At the PET-OMat-S (machine-learned potential) level, WSiC2 (space group P3m1, No. 156) shows a lowest optical-branch frequency at the BZ center (negative for an imaginary mode) of 143.5 cm-1.

According to PBEsol, ordered InP0.5As0.5 (space group P-4m2, No. 115) (biaxially strained by +1.2% in the (001) plane) has a lowest optical-branch frequency at the BZ center (negative for an imaginary mode) of 58.73 cm-1.

At the PBEsol level, BaTiO2S (space group Pmm2) (-0.8% biaxial strain in the (010) plane) shows a lowest optical-branch frequency at the BZ center (negative for an imaginary mode) of -68.13 cm-1.

At the PBE+D3(BJ) level, 3R-molybdenum disulfide shows a lowest optical-branch frequency at the BZ center (negative for an imaginary mode) of 286.4 cm-1.

At the SevenNet-0 (machine-learned potential) level, CsTlF3 (space group Pm-3m, No. 221) shows a lowest optical-branch frequency at the BZ center (negative for an imaginary mode) of 47.03 cm-1.

According to PBE, PbTiO3 (space group R3m) has a lowest optical-branch frequency at the BZ center (negative for an imaginary mode) of 60.71 cm-1, a mean electronic dielectric constant ε∞ of 7.182, a n∞ (orientational average) of 2.680 and a linear birefringence (e-ray index minus o-ray index) of -0.208. In the lab, PbTiO3 (P4mm) shows an electronic permittivity of 6.25. In the lab, PbTiO3 (tetragonal, P4mm) shows a refractive index of 2.75 (at 589 nm).

At the PBE level, LaYAl2O6 (space group P-3m1, No. 164) shows a lowest optical-branch frequency at the BZ center (negative for an imaginary mode) of 98.15 cm-1, a mean electronic dielectric constant ε∞ of 3.942, a n∞ (orientational average) of 1.985 and a linear birefringence (e-ray index minus o-ray index) of -0.042.

According to PBEsol, AlBNAs (space group R3m, No. 160) has a lowest optical-branch frequency at the BZ center (negative for an imaginary mode) of 151.5 cm-1.

At the PBEsol level, ordered AlP0.25Sb0.75 (space group Pmm2, No. 25) ((001) biaxial strain, ε∥ = +2%, ε⊥ = 0) shows a lowest optical-branch frequency at the BZ center (negative for an imaginary mode) of 61.52 cm-1.

According to PBE, delta-tungsten mononitride (space group P-6m2, No. 187) (biaxially strained by +1.2% in the (0001) plane) has a lowest optical-branch frequency at the BZ center (negative for an imaginary mode) of 434.4 cm-1.

According to MACE-MPA-0 (machine-learned potential), CaYScO4 (space group I4mm, No. 107) has a lowest optical-branch frequency at the BZ center (negative for an imaginary mode) of -145.5 cm-1.

According to PBEsol, GeZn2O3 (space group P3m1, No. 156) has a lowest optical-branch frequency at the BZ center (negative for an imaginary mode) of -49.45 cm-1.

At the SevenNet-0 (machine-learned potential) level, Gd3CeO4 (space group Amm2) shows a lowest optical-branch frequency at the BZ center (negative for an imaginary mode) of 55.97 cm-1.

According to r2SCAN, B1 lead sulfide (biaxially strained by +1.5% in the (001) plane) has a lowest optical-branch frequency at the BZ center (negative for an imaginary mode) of -45.64 cm-1.

According to PET-MAD-S 1.6 (machine-learned potential), Tl2CdTiTe4 (space group I-42m) has a lowest optical-branch frequency at the BZ center (negative for an imaginary mode) of 12.31 cm-1.

According to MACE-MPA-0 (machine-learned potential), HfZr3N4 (space group Cmmm) has a lowest optical-branch frequency at the BZ center (negative for an imaginary mode) of 96.95 cm-1.

According to PBEsol, HgZnS2 (space group P3m1) (-1% biaxial strain in the (10-10) plane) has a lowest optical-branch frequency at the BZ center (negative for an imaginary mode) of 37.03 cm-1.

At the SevenNet-l3i5 (machine-learned potential) level, AuLuSSe (space group R3m) shows a lowest optical-branch frequency at the BZ center (negative for an imaginary mode) of 48.96 cm-1.

According to MACE-MPA-0 (machine-learned potential), RhAl7 (space group Pmmm, No. 47) has a lowest optical-branch frequency at the BZ center (negative for an imaginary mode) of 77.98 cm-1.

According to PET-OMat-S+D3(BJ) (machine-learned potential), HfSiC2 (space group P63mc, No. 186) has a lowest optical-branch frequency at the BZ center (negative for an imaginary mode) of 36.87 cm-1.

At the PET-OMat-S (machine-learned potential) level, SnGeSb4Se8 (space group P2/m, No. 10) shows a lowest optical-branch frequency at the BZ center (negative for an imaginary mode) of -37.86 cm-1.

According to PET-MAD-S 1.6 (machine-learned potential), ZrSi3C2Ge2 (space group P3m1, No. 156) has a lowest optical-branch frequency at the BZ center (negative for an imaginary mode) of 43.70 cm-1.

According to PET-MAD-S 1.6 (machine-learned potential), In3BN4 (space group Cm) has a lowest optical-branch frequency at the BZ center (negative for an imaginary mode) of -467.8 cm-1.

At the PBEsol level, HfNbC2 (space group P4/mmm, No. 123) shows a lowest optical-branch frequency at the BZ center (negative for an imaginary mode) of 192.5 cm-1.

According to SevenNet-0 (machine-learned potential), SrSc2HfO6 (space group Imm2, No. 44) has a lowest optical-branch frequency at the BZ center (negative for an imaginary mode) of -97.82 cm-1.

According to PET-OMat-S (machine-learned potential), TiAl (space group P-6m2) (+1.6% biaxial strain in the (11-20) plane) has a lowest optical-branch frequency at the BZ center (negative for an imaginary mode) of 152.5 cm-1.

At the SevenNet-l3i5 (machine-learned potential) level, La4N2O3 (space group Pnnm) shows a lowest optical-branch frequency at the BZ center (negative for an imaginary mode) of -35.87 cm-1.

At the MACE-MPA-0+D3(BJ) (machine-learned potential) level, Li2TaVO6 (space group R-3, No. 148) shows a lowest optical-branch frequency at the BZ center (negative for an imaginary mode) of -120.1 cm-1.

At the PBEsol level, PbGe3O8 (space group Cmmm) (on the lattice of PbSn3O8) shows a lowest optical-branch frequency at the BZ center (negative for an imaginary mode) of -115.2 cm-1.

At the PBE level, rhombohedral antimony (space group R-3m, No. 166) (biaxially strained by -0.5% in the (0001) plane) shows a lowest optical-branch frequency at the BZ center (negative for an imaginary mode) of 114.8 cm-1.

At the MACE-MPA-0 (machine-learned potential) level, ScAlO3 (scandium aluminate) (space group R-3c, No. 167) shows a lowest optical-branch frequency at the BZ center (negative for an imaginary mode) of -224.8 cm-1.

According to PBE, Pb2ZrTiO6 (space group P4/mmm) (at 5 GPa) has a lowest optical-branch frequency at the BZ center (negative for an imaginary mode) of -239.4 cm-1.